Simulation summary

1. transition state no. 3 in the aqueous reaction of the fluorine anion F⁻ that cleaves the Si-Ge bond of SiF$_{3}$-Ge(GeH$_{3}$)$_{3}$, a SiGe cluster model, 3 further explicit waters, etchant at 1 mol/L, associative path; at this point: Si-Ge breaks: ωB97M-V/SMD//B3LYP-D4 Si–Ge(leaving group) Wiberg bond index 0.06, partial charge on the central Si from IAO population analysis 2.06 e, IAO partial charge of the leaving germanium atom -0.41 e
2. Si(OH)$_{3}$-Ge(GeH$_{3}$)$_{3}$ + H2O in water, first intermediate of Si-Ge bond hydrolysis (cluster model of SiGe), 3 further explicit waters, in pure water, associative path; at this point: adduct: ωB97M-V/SMD//B3LYP-D4 Si–Ge(leaving group) Wiberg bond index 0.82, partial charge on the central Si from IAO population analysis 1.59 e, IAO partial charge of the leaving germanium atom -0.24 e
3. intermediate in the aqueous oxidation of the Si-Ge bond of Si(OH)2-Ge on an edge of a ten-atom cage cut from silicon and capped with H, as on a (100) face, with Si elsewhere (a cluster model of SiGe) by HO2⁻, 3 further explicit waters, etchant at 1 mol/L, multistep oxidation; at this point: adduct: ωB97M-V/SMD//B3LYP-D4 Si–Ge(leaving group) Wiberg bond index 0.63, partial charge on the central Si from IAO population analysis 1.31 e, IAO partial charge of the leaving germanium atom -0.29 e
4. earliest intermediate in F⁻ cleavage of Si–Ge in the SiGe model cluster Si(OH)$_{2}$F–GeH$_{3}$ (aqueous), 3 further explicit waters, etchant at 1 mol/L, associative path; at this point: adduct: ωB97M-V/SMD//B3LYP-D4 Si–Ge(leaving group) Wiberg bond index 0.86, partial charge on the central Si from IAO population analysis 1.63 e, IAO partial charge of the leaving germanium atom 0.10 e
5. second transition state of OH⁻-induced Si-Ge bond cleavage, with N(CH$_{3}$)$_{4}$⁺ present, in the SiGe cluster model SiH(GeH$_{3}$)(OH)-GeH$_{3}$ in aqueous solution, 3 further explicit waters, etchant at 1 mol/L, its parts already together, associative path; at this point: Si-Ge breaks: ωB97M-V/SMD//B3LYP-D4 Si–Ge(leaving group) Wiberg bond index 0.34, partial charge on the central Si from IAO population analysis 1.14 e, IAO partial charge of the leaving germanium atom -0.28 e
6. initial TS of Si–Ge bond oxidation in Si(GeH$_{3}$)(OH)F–GeH$_{3}$ (SiGe cluster model) by HO$_{2}$⁻ in aqueous solution, 3 further explicit waters, etchant at 1 mol/L, multistep oxidation; at this point: Si-O forms and 2 H transfers: ωB97M-V/SMD//B3LYP-D4 Si–Ge(leaving group) Wiberg bond index 0.91, partial charge on the central Si from IAO population analysis 1.19 e, IAO partial charge of the leaving germanium atom 0.15 e, WBI of the forming Si–O bond 0.30
7. intermediate that forms as HF cleaves the Si–Ge bond of an aqueous Si(OH)F$_{2}$-GeH$_{3}$ cluster representing SiGe, 3 further explicit waters, etchant at 1 mol/L, associative path; at this point: adduct: ωB97M-V/SMD//B3LYP-D4 Si–Ge(leaving group) Wiberg bond index 0.87, partial charge on the central Si from IAO population analysis 1.69 e, IAO partial charge of the leaving germanium atom 0.12 e
8. the first intermediate in the aqueous oxidation of the Si-Ge bond of SiH(OH)2-GeH3 (a cluster model of SiGe) by H2O2 with HCl, 3 further explicit waters, etchant at 1 mol/L, its parts already together, multistep oxidation; at this point: adduct: ωB97M-V/SMD//B3LYP-D4 Si–Ge(leaving group) Wiberg bond index 0.91, partial charge on the central Si from IAO population analysis 1.21 e, IAO partial charge of the leaving germanium atom 0.16 e
9. first transition state in the aqueous oxidation of the Si-Ge bond of Si(GeH3)3-GeH3 (a cluster model of SiGe) by H2O2 with NH3, 3 further explicit waters, etchant at 1 mol/L, its parts already together, multistep oxidation; at this point: Si-O forms: ωB97M-V/SMD//B3LYP-D4 Si–Ge(leaving group) Wiberg bond index 0.96, partial charge on the central Si from IAO population analysis 0.18 e, IAO partial charge of the leaving germanium atom 0.24 e, WBI of the forming Si–O bond 0.19
10. second transition state for Si–Ge bond breaking in SiGe wet etching by aqueous F⁻ (cluster model Si(GeH$_{3}$)(OH)F-GeH$_{3}$), 3 further explicit waters, etchant at 1 mol/L, associative path; at this point: Si-Ge breaks: ωB97M-V/SMD//B3LYP-D4 Si–Ge(leaving group) Wiberg bond index 0.20, partial charge on the central Si from IAO population analysis 1.58 e, IAO partial charge of the leaving germanium atom -0.33 e
11. initial intermediate in aqueous-phase Si–Ge bond breaking by OH⁻ in the SiH$_{2}$(GeH$_{3}$)–GeH$_{3}$ cluster model of SiGe, 2 further explicit waters, etchant at 1 mol/L, associative path; at this point: adduct: ωB97M-V/SMD//B3LYP-D4 Si–Ge(leaving group) Wiberg bond index 0.95, partial charge on the central Si from IAO population analysis 0.66 e, IAO partial charge of the leaving germanium atom 0.17 e, Si-O WBO (newly formed bond) 0.46
12. intermediate in the aqueous oxidation of the Si-Ge bond of SiH3-GeH3 (a cluster model of SiGe) by H2O2 with HF, 3 further explicit waters, etchant at 1 mol/L, its parts already together, multistep oxidation; at this point: adduct: ωB97M-V/SMD//B3LYP-D4 Si–Ge(leaving group) Wiberg bond index 0.78, partial charge on the central Si from IAO population analysis 0.67 e, IAO partial charge of the leaving germanium atom 0.03 e, Si-O WBO (newly formed bond) 0.35
13. the first intermediate in the aqueous cleavage of the Si-Ge bond of Si(OH)2F-GeH3 (a cluster model of SiGe) by OH⁻, 3 further explicit waters, etchant at 1 mol/L, associative path; at this point: adduct: ωB97M-V/SMD//B3LYP-D4 Si–Ge(leaving group) Wiberg bond index 0.83, partial charge on the central Si from IAO population analysis 1.60 e, IAO partial charge of the leaving germanium atom 0.08 e
14. first transition state in the aqueous cleavage of the Si-Ge bond of Si(OH)-Ge at a corner of a ten-atom cage cut from silicon and capped with H, as on a (111) face, with Si elsewhere (a cluster model of SiGe) by water, 3 further explicit waters, in pure water, direct path with no adduct; at this point: Si-O forms, Si-Ge breaks and H transfer: ωB97M-V/SMD//B3LYP-D4 Si–Ge(leaving group) Wiberg bond index 0.52, partial charge on the central Si from IAO population analysis 0.89 e, IAO partial charge of the leaving germanium atom -0.23 e, WBI of the forming Si–O bond 0.44
15. transition state in the aqueous oxidation of the Si-Ge bond of SiH3-GeH3 (a cluster model of SiGe) by peracetic acid with HF, 3 further explicit waters, etchant at 1 mol/L, its parts already together, one-step oxidation; at this point: Si-O forms, Ge-O forms, Si-Ge breaks, O-O breaks and 2 H transfers: ωB97M-V/SMD//B3LYP-D4 Si–Ge(leaving group) Wiberg bond index 0.75, partial charge on the central Si from IAO population analysis 0.65 e, IAO partial charge of the leaving germanium atom 0.17 e, WBI of the forming Si–O bond 0.40
16. first TS in the Si-Ge bond-breaking reaction of OH⁻(aq) with the SiGe model cluster Si(OH)F$_{2}$-GeH$_{3}$, 3 further explicit waters, etchant at 1 mol/L, associative path; at this point: Si-O forms and 2 H transfers: ωB97M-V/SMD//B3LYP-D4 Si–Ge(leaving group) Wiberg bond index 0.90, partial charge on the central Si from IAO population analysis 1.63 e, IAO partial charge of the leaving germanium atom 0.14 e, WBI of the forming Si–O bond 0.21